cubic Co3Au in Pm-3m, #221, [111] axis strained uniaxially by +1.5% by optB88-vdW -> net magnetization 1.24 μ_B/atom
orthorhombic HfNiSi2 in Pmm2, #25, under 5 GPa by DFT (PBEsol) -> first-shell Si bond distance (max.) 2.973 angstrom, volumetric strain -3.243 %
Sb2Te3, sheet by PET-OMat-S (machine-learned potential) -> lowest zone-centre optic mode frequency (negative when imaginary) 44.43 cm-1
Cs2IBr in P4/mmm by DFT (PBE) -> E_f -1.74 eV atom⁻¹
monoclinic ZnSiO3 (zinc metasilicate) in C2/m, #12 by GW (G0W0@PBE) -> calculated smallest valence-to-conduction band gap at the same k-point 5.151 eV
orthorhombic Ag5CuSn2 in Pmm2, #25 by DFT (LDA) (remark: doubtful: it includes the strain energy of another functional's geometry) -> E_f 0.05 eV atom⁻¹
wurtzite magnesium selenide in P6_3mc, #186 by PBE+D3(BJ) -> cell volume per atom 25.8 Å³ per atom
monoclinic ordered Ga0.25In0.75N in Pm, #6 by DFT (r2SCAN) -> hole conductivity effective mass (directional harmonic mean) 0.141 m_0
tetragonal BaAl4 in I4/mmm, #139, under 6 GPa by PET-OMat-S (machine-learned potential) (remark: without LO-TO splitting) -> highest optical phonon frequency at Γ 365 cm-1
hexagonal TaMoN2 in P-6m2, #187 by DFT (PBE) -> cell volume per atom 10.5 Å³ per atom
cubic K2AgMnF6 in Fm-3m, #225 by PW91 (remark: doubtful: it includes the strain energy of another functional's geometry) -> E_f -2.36 eV atom⁻¹
hexagonal ordered In0.5Ga0.5S in P-6m2, #187 by PBE+D3(BJ) -> elastic constant C13 12.14 GPa, elastic constant C33 38.08 GPa, elastic constant C44 10.47 GPa